Simulation summary

According to PBEsol on r²SCAN+rVV10 geometries, an MFM capacitor at V = 0 (film: Pca21 HfO2 (001), both electrodes: TiN (111) with Ti termination) (8 cation planes thick, rock-salt TiN strained to fit the film, abrupt single-domain model, polarization counted from cubic fluorite, with 1/2 F added for each outermost cation at its top interface, polarized toward the top interface) (remark: the same calculation in HSE06 missed its lab check) has an n-type Schottky barrier with polarisation pointing away from the interface of 0.89 eV, an electron injection barrier at the electrode to which the polarization points of 0.66 eV, a hole Schottky barrier height with polarization pointing away from the interface of 3.49 eV and a hole barrier height for polarization directed toward the interface of 3.71 eV. According to PBEsol with a finer k-mesh on r²SCAN+rVV10 geometries, a short-circuited capacitor of tetragonal P4mm PbTiO3 (001) between a SrO-terminated SrRuO3(001) bottom electrode and a SrO-terminated SrVO3(001) top electrode (17 cation planes thick, ending in TiO2, cubic perovskite SrRuO3 and cubic perovskite SrVO3 strained to fit the film, abrupt single-domain model, polarized away from the top interface, reached by spontaneous reversal from the opposite polarity) (remark: the same calculation in HSE06 missed its lab check; carriers spilled into the film in r2SCAN+rVV10, so barriers and fields reflect a pinned band edge, not the interface) has an n-type Schottky barrier with polarisation pointing away from the interface of 0.87 eV, an electron injection barrier at the electrode to which the polarization points of -0.18 eV, a hole Schottky barrier height with polarization pointing away from the interface of 0.75 eV and a hole barrier height for polarization directed toward the interface of 1.79 eV. According to HSE06 band edges on the r²SCAN+rVV10 line-up, a shorted capacitor of polar (Pca21) Hf0.5Zr0.5O2 (001) between Ni(111) electrodes (8 cation planes thick, ordered alloy, fcc Ni strained to fit the film, abrupt single-domain model, polarization counted from cubic fluorite) (remark: this method missed its lab check) has an n-type Schottky barrier with polarisation pointing away from the interface of 2.19 eV, an electron injection barrier at the electrode to which the polarization points of 2.89 eV, a hole Schottky barrier height with polarization pointing away from the interface of 3.59 eV and a hole barrier height for polarization directed toward the interface of 2.89 eV. According to TASK on r²SCAN+rVV10 geometries, an MFM capacitor at V = 0 (film: Pca21 Hf0.5Zr0.5O2 (001), both electrodes: TiN (111) with Ti termination) (ordered alloy slab spanning 8 cation planes, NaCl-structure TiN constrained to the film's in-plane lattice, one domain, abrupt interfaces, 1/2 extra fluorine per outermost cation at the top interface, P referenced to cubic fluorite and pointing away from that interface) (remark: the same calculation in HSE06 missed its lab check) has an n-type Schottky barrier with polarisation pointing away from the interface of 0.82 eV and an electron injection barrier at the electrode to which the polarization points of 0.47 eV. At the PBEsol on r²SCAN+rVV10 geometries level, an MFM capacitor at V = 0 (film: Pca21 Hf0.5Zr0.5O2 (001), both electrodes: RuO2 (100) with O termination) (8 cation planes thick, ordered alloy, rutile RuO2 strained to fit the film, abrupt single-domain model, polarization counted from cubic fluorite, with 1 O added for each outermost cation at its top interface, polarized toward the top interface) (remark: the same calculation in HSE06 missed its lab check; carriers spilled into the film in r2SCAN+rVV10, so barriers and fields reflect a pinned band edge, not the interface) shows an n-type Schottky barrier with polarisation pointing away from the interface of 3.15 eV, an electron injection barrier at the electrode to which the polarization points of 4.57 eV, a hole Schottky barrier height with polarization pointing away from the interface of 0.96 eV and a hole barrier height for polarization directed toward the interface of -0.47 eV. According to PBEsol with a finer k-mesh on r²SCAN+rVV10 geometries, tetragonal P4mm PbTiO3 (001) grown on a SrO-terminated SrRuO3(001) bottom electrode and capped with a Pt(001) top electrode, in short circuit (17 cation planes, TiO2-terminated, cubic perovskite SrRuO3 and fcc Pt electrodes strained to the film, abrupt single-domain model, P down, away from the top interface) (remark: the same calculation in HSE06 missed its lab check; carriers spilled into the film in r2SCAN+rVV10, so barriers and fields reflect a pinned band edge, not the interface) has an n-type Schottky barrier with polarisation pointing away from the interface of 0.56 eV, an electron injection barrier at the electrode to which the polarization points of -0.28 eV, a hole Schottky barrier height with polarization pointing away from the interface of 1.08 eV and a hole barrier height for polarization directed toward the interface of 1.92 eV. According to HSE06 band edges on the r²SCAN+rVV10 line-up, a shorted capacitor of polar (Pca21) HfO2 (001) between Zr(0001) electrodes (8 cation planes thick, hcp Zr strained to fit the film, abrupt single-domain model, polarization counted from cubic fluorite) (remark: this method missed its lab check; the electrode is strained by up to 7.1%; an electrode reconstructed) has an n-type Schottky barrier with polarisation pointing away from the interface of 1.50 eV, an electron injection barrier at the electrode to which the polarization points of 1.73 eV, a hole Schottky barrier height with polarization pointing away from the interface of 4.64 eV and a hole barrier height for polarization directed toward the interface of 4.41 eV. According to PBEsol with a finer k-mesh on r²SCAN+rVV10 geometries, the short-circuited Re(0001)/Pca2_1-ZrO2(001)/Re(0001) heterostructure (monodomain layer 8 cation planes thick, abrupt junctions, hcp Re strained to be commensurate with it, P taken as the difference from cubic fluorite) (remark: the same calculation in HSE06 missed its lab check; the electrode is strained by up to 6.0%) has an electron injection barrier at the electrode to which the polarization points of 2.01 eV and a hole barrier height for polarization directed toward the interface of 1.86 eV. At the PBEsol on r²SCAN+rVV10 geometries level, a shorted capacitor of tetragonal (P4mm) PbTiO3 (001) between Fe(001) electrodes (17 cation planes thick, ending in PbO, bcc Fe strained to fit the film, abrupt single-domain model) (remark: the same calculation in HSE06 missed its lab check; carriers spilled into the film in r2SCAN+rVV10, so barriers and fields reflect a pinned band edge, not the interface; electrons in the film probably pin an interface's barrier) shows an n-type Schottky barrier with polarisation pointing away from the interface of 0.54 eV, an electron injection barrier at the electrode to which the polarization points of -0.07 eV, a hole Schottky barrier height with polarization pointing away from the interface of 1.13 eV and a hole barrier height for polarization directed toward the interface of 1.74 eV. According to spin-polarized r²SCAN+rVV10 on geometries relaxed without spin, a shorted capacitor of wurtzite Al0.67Sc0.33N (0001) on Pt(111) and under Ti(0001) (8 cation planes thick, ordered alloy with zigzag chains of the rarer cation, fcc Pt and hcp Ti strained to fit the film, single domain, polarized away from the top interface) (remark: the same calculation in HSE06 missed its lab check; an electrode reconstructed; an interface reacted) has an n-type Schottky barrier with polarisation pointing away from the interface of 1.09 eV, an electron injection barrier at the electrode to which the polarization points of 2.28 eV, a hole Schottky barrier height with polarization pointing away from the interface of 2.40 eV and a hole barrier height for polarization directed toward the interface of 1.21 eV. At the TASK on r²SCAN+rVV10 geometries level, a short-circuited capacitor of wurtzite Al0.67Sc0.33N (0001) between a Pt(111) bottom electrode and an Au(111) top electrode (8 cation planes thick, ordered alloy with zigzag chains of the rarer cation, fcc Pt and fcc Au strained to fit the film, abrupt single-domain model, polarized away from the top interface) (remark: the same calculation in HSE06 missed its lab check) shows an n-type Schottky barrier with polarisation pointing away from the interface of 2.86 eV, an electron injection barrier at the electrode to which the polarization points of 2.63 eV, a hole Schottky barrier height with polarization pointing away from the interface of 1.02 eV and a hole barrier height for polarization directed toward the interface of 1.26 eV. At the PBEsol on r²SCAN+rVV10 geometries level, a shorted thin-film capacitor of wurtzite-structured ZnO(0001) with Ti-terminated TiN(111) as top and bottom electrodes (single-domain model, film thickness of 8 cation planes, TiN (rock salt) epitaxially strained to the film) (remark: the same calculation in HSE06 missed its lab check; an interface reacted; sensitive to the k-mesh; carriers spilled into the film in r2SCAN+rVV10, so barriers and fields reflect a pinned band edge, not the interface) shows an n-type Schottky barrier with polarisation pointing away from the interface of -1.27 eV, an electron injection barrier at the electrode to which the polarization points of -0.84 eV, a hole Schottky barrier height with polarization pointing away from the interface of 1.97 eV and a hole barrier height for polarization directed toward the interface of 1.54 eV. At the spin-polarized r²SCAN+rVV10 on geometries relaxed without spin level, a shorted capacitor of polar (Pca21) Hf0.5Zr0.5O2 (001) between Mo(110) electrodes (8 cation planes thick, ordered alloy, bcc Mo strained to fit the film, abrupt single-domain model, polarization counted from cubic fluorite, with Ti in place of the metal of the electrode's first plane at its top interface, polarized away from the top interface) (remark: the same calculation in HSE06 missed its lab check) shows an n-type Schottky barrier with polarisation pointing away from the interface of 1.07 eV, an electron injection barrier at the electrode to which the polarization points of 1.63 eV, a hole Schottky barrier height with polarization pointing away from the interface of 3.54 eV and a hole barrier height for polarization directed toward the interface of 2.99 eV. At the PBEsol on r²SCAN+rVV10 geometries level, a shorted thin-film capacitor of wurtzite-structured Zn0.67Mg0.33O(0001) with Ni-terminated NiAl(001) as top and bottom electrodes (8 cation monolayers, alloy ordered with zigzag chains of the minor cation, misfit taken up by straining the CsCl-type NiAl, atomically abrupt interfaces, no domain walls) (remark: the same calculation in HSE06 missed its lab check; a band edge is near the Fermi level in r2SCAN+rVV10, so carriers may spill into the film) shows an n-type Schottky barrier with polarisation pointing away from the interface of -0.22 eV, an electron injection barrier at the electrode to which the polarization points of 0.18 eV, a hole Schottky barrier height with polarization pointing away from the interface of 1.84 eV and a hole barrier height for polarization directed toward the interface of 1.44 eV. According to r²SCAN+rVV10, a shorted capacitor of wurtzite GaN (0001) between MoO2-ended SrMoO3(001) electrodes (8 cation planes thick, cubic perovskite SrMoO3 strained to fit the film, abrupt single-domain model) (remark: the same calculation in HSE06 missed its lab check; a band edge is near the Fermi level in r2SCAN+rVV10, so carriers may spill into the film; in GaN, electron barriers came out too high and hole barriers too low) has an n-type Schottky barrier with polarisation pointing away from the interface of 1.48 eV, an electron injection barrier at the electrode to which the polarization points of 0.28 eV, a hole Schottky barrier height with polarization pointing away from the interface of 0.85 eV and a hole barrier height for polarization directed toward the interface of 2.06 eV. At the PBEsol on r²SCAN+rVV10 geometries level, a shorted capacitor of polar (Pca21) ZrO2 (111) between Ru(0001) electrodes (6 cation planes thick, hcp Ru strained to fit the film, abrupt single-domain model, polarization counted from cubic fluorite, with 1/2 N added for each outermost cation at its top interface, polarized toward the top interface) (remark: the same calculation in HSE06 missed its lab check) shows an n-type Schottky barrier with polarisation pointing away from the interface of 1.44 eV, an electron injection barrier at the electrode to which the polarization points of 1.75 eV, a hole Schottky barrier height with polarization pointing away from the interface of 2.39 eV and a hole barrier height for polarization directed toward the interface of 2.08 eV. According to PBEsol on r²SCAN+rVV10 geometries, a short-circuited capacitor of wurtzite Al0.67Sc0.33N (0001) between a Pt(111) bottom electrode and a Pd(111) top electrode (8 cation planes thick, ordered alloy with zigzag chains of the rarer cation, fcc Pt and fcc Pd strained to fit the film, abrupt single-domain model, polarized away from the top interface) (remark: the same calculation in HSE06 missed its lab check) has an n-type Schottky barrier with polarisation pointing away from the interface of 1.72 eV, an electron injection barrier at the electrode to which the polarization points of 1.82 eV, a hole Schottky barrier height with polarization pointing away from the interface of 1.09 eV and a hole barrier height for polarization directed toward the interface of 0.99 eV. At the RPBE on r²SCAN+rVV10 geometries level, a shorted capacitor of wurtzite Zn0.67Mg0.33O (0001) between Cu(111) electrodes (8 cation planes thick, ordered alloy with zigzag chains of the rarer cation, fcc Cu strained to fit the film, abrupt single-domain model) (remark: the same calculation in HSE06 missed its lab check; a band edge is near the Fermi level in r2SCAN+rVV10, so carriers may spill into the film) shows an n-type Schottky barrier with polarisation pointing away from the interface of 0.06 eV, an electron injection barrier at the electrode to which the polarization points of 0.37 eV, a hole Schottky barrier height with polarization pointing away from the interface of 1.77 eV and a hole barrier height for polarization directed toward the interface of 1.46 eV. At the HSE06 band edges on the r²SCAN+rVV10 line-up level, a polar orthorhombic Hf0.5Zr0.5O2(111) thin film (space group Pca2_1) with iridium (111) top and bottom electrodes shorted together (6 cation planes thick, ordered alloy, fcc Ir strained to fit the film, abrupt single-domain model, polarization counted from cubic fluorite, with 1 O added for each outermost cation at its top interface, polarized toward the top interface) (remark: this method missed its lab check) shows an n-type Schottky barrier with polarisation pointing away from the interface of 2.64 eV, an electron injection barrier at the electrode to which the polarization points of 3.59 eV, a hole Schottky barrier height with polarization pointing away from the interface of 3.11 eV and a hole barrier height for polarization directed toward the interface of 2.16 eV. At the r²SCAN+rVV10 level, a shorted capacitor of polar (Pca21) Hf0.5Zr0.5O2 (001) between Pd(110) electrodes (8 cation planes thick, ordered alloy, fcc Pd strained to fit the film, abrupt single-domain model, polarization counted from cubic fluorite) (remark: the same calculation in HSE06 missed its lab check; an electrode reconstructed) shows an n-type Schottky barrier with polarisation pointing away from the interface of 2.54 eV, an electron injection barrier at the electrode to which the polarization points of 3.02 eV, a hole Schottky barrier height with polarization pointing away from the interface of 2.06 eV and a hole barrier height for polarization directed toward the interface of 1.59 eV. At the RPBE on r²SCAN+rVV10 geometries level, the short-circuited W(110)/Pca2_1-HfO2(001)/W(110) heterostructure (8 cation planes thick, bcc W strained to fit the film, abrupt single-domain model, polarization counted from cubic fluorite, with 1/2 O added and 1/2 H added for each outermost cation at its top interface, polarized away from the top interface) (remark: the same calculation in HSE06 missed its lab check) shows an n-type Schottky barrier with polarisation pointing away from the interface of 1.88 eV, an electron injection barrier at the electrode to which the polarization points of 2.19 eV, a hole Schottky barrier height with polarization pointing away from the interface of 2.69 eV and a hole barrier height for polarization directed toward the interface of 2.38 eV. At the PBEsol on r²SCAN+rVV10 geometries level, a shorted VN/BaTiO3/VN ferroelectric capacitor (tetragonal P4mm film, all layers (001)-oriented) (16 cation planes thick, ending in TiO2 below and BaO above, rock-salt VN strained to fit the film, abrupt single-domain model, polarized toward the top interface) (remark: the same calculation in HSE06 missed its lab check; carriers spilled into the film in r2SCAN+rVV10, so barriers and fields reflect a pinned band edge, not the interface) shows an n-type Schottky barrier with polarisation pointing away from the interface of -0.17 eV, an electron injection barrier at the electrode to which the polarization points of -0.08 eV, a hole Schottky barrier height with polarization pointing away from the interface of 2.00 eV and a hole barrier height for polarization directed toward the interface of 1.91 eV. According to r²SCAN+rVV10, a shorted capacitor of polar (Pca21) Hf0.5Zr0.5O2 (111) between Rh(111) electrodes (6 cation planes thick, ordered alloy, fcc Rh strained to fit the film, abrupt single-domain model, polarization counted from cubic fluorite, with 1/2 N added for each outermost cation at its top interface, polarized away from the top interface) (remark: the same calculation in HSE06 missed its lab check) has an n-type Schottky barrier with polarisation pointing away from the interface of 2.66 eV, an electron injection barrier at the electrode to which the polarization points of 2.19 eV, a hole Schottky barrier height with polarization pointing away from the interface of 1.93 eV and a hole barrier height for polarization directed toward the interface of 2.40 eV. At the PBEsol on r²SCAN+rVV10 geometries level, a polar orthorhombic Hf0.5Zr0.5O2(111) thin film (space group Pca2_1) with platinum (111) top and bottom electrodes shorted together (6 cation planes thick, ordered alloy, fcc Pt strained to fit the film, abrupt single-domain model, polarization counted from cubic fluorite, with Nb in place of all the outermost cations and 1/2 O added for each outermost cation at its top interface, polarized away from the top interface) (remark: the same calculation in HSE06 missed its lab check; an electrode reconstructed) shows an n-type Schottky barrier with polarisation pointing away from the interface of 1.73 eV, an electron injection barrier at the electrode to which the polarization points of 2.12 eV, a hole Schottky barrier height with polarization pointing away from the interface of 2.26 eV and a hole barrier height for polarization directed toward the interface of 1.87 eV. At the PBEsol with a finer k-mesh on r²SCAN+rVV10 geometries level, the short-circuited CoSi2/o-ZrO2/CoSi2 heterostructure (polar Pca2_1 phase, Co-terminated electrodes, all layers (001)-oriented) (8 cation layers, fluorite (C1) CoSi2 pseudomorphic to the film, single ferroelectric domain, abrupt junctions, P relative to centrosymmetric cubic fluorite) (remark: the same calculation in HSE06 missed its lab check) shows an n-type Schottky barrier with polarisation pointing away from the interface of 1.11 eV, an electron injection barrier at the electrode to which the polarization points of 2.52 eV and a hole barrier height for polarization directed toward the interface of 1.35 eV. At the HSE06 band edges on the r²SCAN+rVV10 line-up level, a shorted thin-film capacitor of wurtzite-structured Al0.67Sc0.33N(0001) with Ti-terminated TiN(111) as top and bottom electrodes (8 cation planes thick, ordered alloy with zigzag chains of the rarer cation, rock-salt TiN strained to fit the film, single domain, with Y in place of all the outermost cations at its top interface, polarized away from the top interface) (remark: this method missed its lab check; the electrode is strained by up to 5.6%; carriers spilled into the film in r2SCAN+rVV10, so barriers and fields reflect a pinned band edge, not the interface) shows an n-type Schottky barrier with polarisation pointing away from the interface of -0.41 eV, an electron injection barrier at the electrode to which the polarization points of 2.24 eV, a hole Schottky barrier height with polarization pointing away from the interface of 4.85 eV and a hole barrier height for polarization directed toward the interface of 2.19 eV. At the HSE06 band edges on the r²SCAN+rVV10 line-up level, the short-circuited Ru(0001)/Pca2_1-Hf0.5Zr0.5O2(111)/Ru(0001) heterostructure (film of 6 cation layers, cation-ordered alloy, lattice-matched hcp Ru, sharp interfaces and one domain, cubic fluorite as the P = 0 reference, first metal plane of the top electrode made of Nb, P up, toward the top interface) (remark: this method missed its lab check; the film became distorted at an interface) shows an n-type Schottky barrier with polarisation pointing away from the interface of 2.18 eV, an electron injection barrier at the electrode to which the polarization points of 1.63 eV, a hole Schottky barrier height with polarization pointing away from the interface of 3.57 eV and a hole barrier height for polarization directed toward the interface of 4.12 eV. At the self-consistent HSE06 on r²SCAN+rVV10 geometries level, a wurtzite-phase GaN(0001) layer between two rhodium (111) contacts held at the same potential (8 cation layers, fcc rhodium pseudomorphic to the film, single ferroelectric domain, abrupt junctions) (remark: the same calculation in HSE06 missed its lab check; in GaN, electron barriers came out too high and hole barriers too low; a hybrid is unreliable in the metal) shows an n-type Schottky barrier with polarisation pointing away from the interface of 1.97 eV, an electron injection barrier at the electrode to which the polarization points of 2.03 eV, a hole Schottky barrier height with polarization pointing away from the interface of 1.28 eV and a hole barrier height for polarization directed toward the interface of 1.22 eV. According to PBEsol on r²SCAN+rVV10 geometries, a wurtzite-phase Al0.67Sc0.33N(0001) layer between two molybdenum (110) contacts held at the same potential (8 cation planes thick, ordered alloy with zigzag chains of the rarer cation, bcc Mo strained to fit the film, abrupt single-domain model, with 1/3 N removed and 1/3 O added for each outermost cation at its top interface, polarized away from the top interface) (remark: the same calculation in HSE06 missed its lab check) has an n-type Schottky barrier with polarisation pointing away from the interface of 0.83 eV, an electron injection barrier at the electrode to which the polarization points of 1.17 eV, a hole Schottky barrier height with polarization pointing away from the interface of 2.05 eV and a hole barrier height for polarization directed toward the interface of 1.71 eV. According to PBEsol with a finer k-mesh on r²SCAN+rVV10 geometries, the short-circuited Mo(110)/Pca2_1-ZrO2(001)/Mo(110) heterostructure (8 cation planes thick, bcc Mo strained to fit the film, abrupt single-domain model, polarization counted from cubic fluorite, with 1/2 O added for each outermost cation at its top interface, polarized toward the top interface) (remark: the same calculation in HSE06 missed its lab check) has an n-type Schottky barrier with polarisation pointing away from the interface of 1.19 eV, an electron injection barrier at the electrode to which the polarization points of 1.17 eV, a hole Schottky barrier height with polarization pointing away from the interface of 2.66 eV and a hole barrier height for polarization directed toward the interface of 2.67 eV. According to r²SCAN+rVV10, a tetragonal P4mm BaTiO3(001) ferroelectric capacitor with V(001) electrodes under short-circuit boundary conditions (17 cation planes thick, ending in BaO, bcc V strained to fit the film, started as one domain, polarity named as it started) (remark: the same calculation in HSE06 missed its lab check; the electrode is strained by up to 5.9%; the film split into two opposed domains, so its polarization and field are only means; carriers spilled into the film in r2SCAN+rVV10, so barriers and fields reflect a pinned band edge, not the interface; rough, as the potential in the film isn't linear) has an n-type Schottky barrier with polarisation pointing away from the interface of -0.43 eV, an electron injection barrier at the electrode to which the polarization points of -0.45 eV, a hole Schottky barrier height with polarization pointing away from the interface of 2.58 eV and a hole barrier height for polarization directed toward the interface of 2.61 eV. At the HSE06 band edges on the r²SCAN+rVV10 line-up level, a shorted capacitor of tetragonal (P4mm) PbZr0.5Ti0.5O3 (001) between Pt(001) electrodes (16 cation planes thick, ending in (Zr,Ti)O2 below and PbO above, ordered alloy, fcc Pt strained to fit the film, abrupt single-domain model, polarized away from the top interface) (remark: this method missed its lab check) shows an n-type Schottky barrier with polarisation pointing away from the interface of 2.28 eV, an electron injection barrier at the electrode to which the polarization points of 1.21 eV, a hole Schottky barrier height with polarization pointing away from the interface of 1.26 eV and a hole barrier height for polarization directed toward the interface of 2.34 eV.